Calculated properties

IrNb3Mo2Te8 (space group P1), (001) surface, slab: large | RPBE (remark: relaxed again to a volume 11% larger than its try's) | RPBE adsorption energy of H: -0.23 eV | RPBE adsorption energy of S: -0.88 eV | RPBE adsorption energy difference E_ads(H) − E_ads(S): 0.65 eV
(201)-oriented SiTe₃Y₄ surface (space group No. 65) | RPBE | RPBE adsorption energy of H: 0.14 eV | RPBE adsorption energy of N: -0.78 eV | RPBE adsorption energy difference E_ads(H) − E_ads(N): 0.92 eV
(001)-oriented GeTeZr surface (space group No. 129), slab: large | RPBE | RPBE adsorption energy of H: 0.73 eV | energy of adsorption of OH (GGA-RPBE): 0.87 eV | RPBE adsorption energy of H relative to that of OH: -0.15 eV
(101̄0)-oriented MgO₃Zn₂ surface (space group No. 157) | RPBE | RPBE adsorption energy of H: 0.54 eV